DFT results

compound, space group, theory, hole effective mass (harmonic mean over directions) [mₑ], expt.
wurtzite AlSb, P63mc, PBEsol+D3(BJ), 0.231, AlSb (F-43m): hole mass 0.4 m_e (mean value)